Simulation summary

harmonic transition-state theory on r2SCAN+rVV10//rev-vdW-DF2 predicts that the reaction AlH3(N(CH3)3)* → AlH3* + N(CH3)3* on Ir(111) precovered with 3.1 acac per nm² (1.61 nm² cell, acac: acetylacetonate) (remark: the same calculation in rev-vdW-DF2 missed its lab check on clean surfaces' barriers; a bond is so stretched that an adsorbate may be little more than its pieces; the layer rearranges into a higher form than its reference, and a lower one may exist; an adsorbed state may be short-lived; it may split as it lands; the layer has a lower arrangement that the search missed; the barrier may be far too high, as the path may not begin at the reactant's lowest pose; the search may have missed a lower arrangement of the layer; only an estimate, as no saddle converged; may be too fast, as any rise to the separated fragments isn't counted) has a log10 k<sub>f</sub>(200 °C) in s⁻¹ of -3.5, a log10 k<sub>f</sub>(300 °C) in s⁻¹ of -0.4 and a log10 k<sub>f</sub>(400 °C) in s⁻¹ of 1.8.

harmonic transition-state theory on r2SCAN+rVV10//rev-vdW-DF2 predicts that the reaction Rh(acac)(CO)2* → Rh(acac)(CO)* + CO* on Rh(211) precovered with 4.5 Si per nm² (1.78 nm² cell, acac: acetylacetonate) (remark: the same calculation in rev-vdW-DF2 missed its lab check on clean surfaces' barriers; the slab's lower magnetic state isn't used; may be too fast, as any rise to the separated fragments isn't counted) has a log10 k<sub>f</sub>(200 °C) in s⁻¹ of 3.5, a log10 k<sub>f</sub>(300 °C) in s⁻¹ of 4.9, a log10 k<sub>f</sub>(400 °C) in s⁻¹ of 5.9 and a log10 of the reactive sticking coefficient at 300 °C of 0.0.

harmonic transition-state theory on r2SCAN+rVV10//rev-vdW-DF2 gives dissociation of adsorbed CH<sub>3</sub>CCH into CH<sub>3</sub>CC* and H* on Al-terminated NiAl(100) (remark: the same calculation in rev-vdW-DF2 missed its lab check on barriers) a log10 k<sub>f</sub>(200 °C) in s⁻¹ of 1.9, a log10 k<sub>f</sub>(300 °C) in s⁻¹ of 3.9, a log10 k<sub>f</sub>(400 °C) in s⁻¹ of 5.3, a log10 of the reverse rate coefficient in s⁻¹ per surface site at 300 °C, for unit coverages of the reacting species of 5.5 and a log10 of the reactive sticking coefficient at 300 °C of 0.0.

harmonic transition-state theory on RPBE//rev-vdW-DF2 predicts that HCOOH* → COOH* + H* on Ru(0001) precovered with 2.9 PF<sub>3</sub>/nm² (surface cell area 1.02 nm²) has a log10 k<sub>f</sub>(200 °C) in s⁻¹ of 5.9, a log10 k<sub>f</sub>(300 °C) in s⁻¹ of 7.0, a log10 k<sub>f</sub>(400 °C) in s⁻¹ of 7.8 and a log10 of the reverse rate coefficient in s⁻¹ per surface site at 300 °C, for unit coverages of the reacting species of 3.1.

harmonic transition-state theory on optB88-vdW//rev-vdW-DF2 gives CHCHC(ads) → CHC(ads) + CH(ads) on Al-terminated ZrAl3-type ZrAl<sub>3</sub>(110) (remark: the same calculation in rev-vdW-DF2 missed its lab check on barriers) a log10 k<sub>f</sub>(200 °C) in s⁻¹ of -0.2, a log10 k<sub>f</sub>(300 °C) in s⁻¹ of 2.2, a log10 k<sub>f</sub>(400 °C) in s⁻¹ of 3.9 and a log10 of the reverse rate coefficient in s⁻¹ per surface site at 300 °C, for unit coverages of the reacting species of 5.2.

harmonic transition-state theory on rev-vdW-DF2 gives the step Al(CH<sub>3</sub>)<sub>2</sub>ClI* + Cu* -> Al(CH<sub>3</sub>)ClI* + Cu(CH<sub>3</sub>)* over Al/Cu-terminated η2-CuAl(001), axes b < c < a (remark: this method missed its lab check on barriers) a common logarithm of the rate constant of the forward reaction in s⁻¹ per site, at 200 °C and unit coverages of 0.3, a common logarithm of the rate constant of the forward reaction in s⁻¹ per site, at 300 °C and unit coverages of 2.4, a common logarithm of the rate constant of the forward reaction in s⁻¹ per site, at 400 °C and unit coverages of 3.8 and a log10 of the reverse rate coefficient in s⁻¹ per surface site at 300 °C, for unit coverages of the reacting species of -2.8.

harmonic transition-state theory on optB88-vdW//rev-vdW-DF2 predicts that the surface reaction MoO<sub>2</sub>Cl<sub>2</sub>_ads → MoO<sub>2</sub>Cl_ads + Cl_ads on Mo(321) with 7.2 × 10¹⁴ cm⁻² of preadsorbed Cl (surface cell area 1.11 nm²) (remark: the same calculation in rev-vdW-DF2 missed its lab check on clean surfaces' barriers; the layer rearranges into a higher form than its reference, and a lower one may exist; the saddle is mainly another motion than the bond's breaking; may be too fast, as any rise to the separated fragments isn't counted) has a log10 k<sub>f</sub>(200 °C) in s⁻¹ of 8.1, a log10 k<sub>f</sub>(300 °C) in s⁻¹ of 9.0, a log10 k<sub>f</sub>(400 °C) in s⁻¹ of 9.6 and a log₁₀ of the reaction probability per gas-surface collision at 300 °C, without blocking by the layer of 0.0.

harmonic transition-state theory on RPBE//rev-vdW-DF2 predicts that SiHBr<sub>2</sub>(ads) → SiHBr(ads) + Br(ads) on hexagonal MoSi<sub>2</sub>(10-11) (Si termination) (remark: the surface itself rearranges; a bond is so stretched that an adsorbate may be little more than its pieces; the path may not begin at the reactant's pose) has a log10 k<sub>f</sub>(200 °C) in s⁻¹ of 9.4, a log10 k<sub>f</sub>(300 °C) in s⁻¹ of 10.0 and a log10 k<sub>f</sub>(400 °C) in s⁻¹ of 10.4.

harmonic transition-state theory on rev-vdW-DF2 gives the dissociation of adsorbed SiH<sub>3</sub>CH<sub>3</sub> into adsorbed SiH<sub>2</sub>CH<sub>3</sub> and H on the Br-covered, Si-terminated Mo<sub>3</sub>Si(110) surface (7.4 Br nm⁻²) (surface cell area 1.35 nm²) (remark: this method missed its lab check on clean surfaces' barriers; the layer rearranges into a higher form than its reference, and a lower one may exist) a log10 k<sub>f</sub>(200 °C) in s⁻¹ of 1.3, a log10 k<sub>f</sub>(300 °C) in s⁻¹ of 2.9, a log10 k<sub>f</sub>(400 °C) in s⁻¹ of 4.1, a log10 of the reverse rate coefficient in s⁻¹ per surface site at 300 °C, for unit coverages of the reacting species of 7.3 and a log₁₀ of the reaction probability per gas-surface collision at 300 °C, without blocking by the layer of -10.0.

harmonic transition-state theory on RPBE//rev-vdW-DF2 predicts that breakdown of CCHCHCC already adsorbed on Al/Ru-terminated RuAl(110) into CCHCHC* and adsorbed C has a log10 k<sub>f</sub>(200 °C) in s⁻¹ of -0.3, a log10 k<sub>f</sub>(300 °C) in s⁻¹ of 2.0, a log10 k<sub>f</sub>(400 °C) in s⁻¹ of 3.7 and a log10 of the reverse rate coefficient in s⁻¹ per surface site at 300 °C, for unit coverages of the reacting species of -0.3.

harmonic transition-state theory on rev-vdW-DF2 gives the reaction Sc(N(CH3)2)* → Sc* + N(CH3)2* on Sc/Si-terminated ScSi(010) (axes c < a < b) (remark: this method missed its lab check on barriers; only an estimate, as no saddle converged) a log10 k<sub>f</sub>(200 °C) in s⁻¹ of 1.6, a log10 k<sub>f</sub>(300 °C) in s⁻¹ of 3.5, a log10 k<sub>f</sub>(400 °C) in s⁻¹ of 4.8 and a log10 of the reverse rate coefficient in s⁻¹ per surface site at 300 °C, for unit coverages of the reacting species of 11.0.

harmonic transition-state theory on RPBE//rev-vdW-DF2 gives the H-elimination step cyclo[CCHCHCHCHCH]* → cyclo[CCCHCHCHCH]* + H* on an Pt(111) slab a log10 k<sub>f</sub>(200 °C) in s⁻¹ of 12.2, a log10 k<sub>f</sub>(300 °C) in s⁻¹ of 12.7, a log10 k<sub>f</sub>(400 °C) in s⁻¹ of 13.0 and a log10 of the reverse rate coefficient in s⁻¹ per surface site at 300 °C, for unit coverages of the reacting species of 5.8.